## tetragonal LaCu2Si2 (I4/mmm, no. 139)
r²SCAN + Boltzmann transport results
remark: this method missed its lab check
phonon-limited electrical resistivity along a at 673 K: 31.2 micro-ohm cm
electrical resistivity due to phonon scattering at 673 K, current along c: 29.4 micro-ohm cm
ρph,avg at 673 K (average over directions): 30.6 micro-ohm cm